DFT results

## m-Hf0.5Zr0.5O2 (-111) slab in vacuum (P21/c, 5 cation layers), alternating planes of hafnium and zirconium, subjected to a biaxial strain of +3%, pristine surfaces
one-shot HSE06 on r2SCAN+rVV10 orbitals and geometries results
remark: not checked against measurements
surface energy (mean of both faces, relative to the equally strained crystal): 1.22 J m-2
formation energy from unstrained monoclinic (P21/c) bulk: 423.2 meV per cation
E_bulk(parent crystal, same strain) − E_bulk(monoclinic P21/c, unstrained): 68.6 meV per cation

## a free-standing (100) film of 6 cation layers cut from monoclinic (P21/c) ZrO2, with 2 H2O taken up on each face per 28 Å² cell
HSE06 on r2SCAN+rVV10 geometries results
remark: the same calculation in r2SCAN+rVV10 missed its lab check
surface energy (mean of both faces, relative to the crystal and free H2O at 0 K): -0.02 J m-2
reaction energy per H2O taken up by the bare film (negative if exothermic): -1.423 eV

## m-HfO2 (001) slab in vacuum (P21/c, 6 cation layers), double-sided H2O adsorption, 4 per side per 26 Å² cell
PBEsol on r2SCAN+rVV10 geometries results
remark: the same calculation in r2SCAN+rVV10 missed its lab check
surface energy (mean of both faces, relative to the crystal and free H2O at 0 K): -1.08 J m-2
reaction energy per H2O taken up by the bare film (negative if exothermic): -1.144 eV

## (101)-oriented HfSi surface (Pnma), outer planes as cut: Hf/Hf/HfSi/Si at depths of 0.0/0.4/1.5/1.9 Å, axes: 6.9 × 3.8 × 5.2 Å
RPBE//rev-vdW-DF2 results
remark: not checked against measurements
surface energy (at mid-range chemical potentials): 2.54 J m-2

## I41/amd TiO2 (anatase) as a freestanding (110) slab 4 cation layers thick, pristine surface
r2SCAN+rVV10 results
remark: not checked against measurements
surface energy (mean of both faces): 1.35 J m-2
absolute vacuum-level difference between the two surfaces: 0.00 eV

## free-standing (-201) nanosheet of β-Ga2O3 (C2/m) containing 6 layers of cations, planes indexed in a 12.2 × 3.0 × 5.8 Å lattice, (2×1) surface mesh, loading of 1 NH3/45 Å² on each face
one-shot HSE06 on r2SCAN+rVV10 orbitals and geometries results
remark: not checked against measurements
surface energy (mean of both faces, relative to the crystal and free NH3 at 0 K): 0.52 J m-2
energy relative to the bulk β (C2/m) phase and free NH3 at 0 K: 120.7 meV per cation
reaction energy per NH3 taken up by the bare film (negative if exothermic): -1.199 eV

## 5-cation-layer rutile (P42/mnm) SnO2(100) slab in vacuum, pristine surface
PBEsol on r2SCAN+rVV10 geometries results
remark: not checked against measurements
surface energy (mean of both faces): 1.27 J m-2
total energy referenced to the bulk rutile structure (space group P42/mnm): 481.7 meV per cation
absolute vacuum-level difference between the two surfaces: 0.00 eV

## NiAl (Pm-3m), (5 5 -1) facet, miscut from (110), not reconstructed, energetically preferred edge in PBEsol at the middle of the chemical potential range, most undercoordinated atom aluminum with 7 neighbors, 0.5 Al atoms per period above the bulk-plus-terrace count
r2SCAN+rVV10 on rescaled PBEsol geometries results
remark: not checked against measurements
surface energy (chemical potentials midway between the pure elements' limits): 2.13 J m-2

## (110)-oriented MoSi2 surface (I4/mmm), axes: 3.2 × 3.2 × 7.9 Å
rev-vdW-DF2 results
remark: not checked against measurements
surface energy: 2.42 J m-2

## (102)-oriented PtSi surface (Pnma), outer planes as cut: Pt/Si/Pt/Pt at depths of 0.0/0.1/0.7/1.3 Å, axes: 5.7 × 3.6 × 6.0 Å
r2SCAN+rVV10//rev-vdW-DF2 results
remark: not checked against measurements
surface energy (at mid-range chemical potentials): 2.53 J m-2

## (100)-oriented CuAl2 surface (I4/mcm), outer planes as cut: Cu2/Al2/Al2/Cu2 at depths of 0.0/1.0/2.1/3.0 Å, axes: 6.0 × 6.0 × 4.9 Å
rev-vdW-DF2 results
remark: not checked against measurements
surface energy (at mid-range chemical potentials): 1.72 J m-2
surface energy (Al-poor limit): 1.69 J m-2
surface energy (Al-rich limit): 1.75 J m-2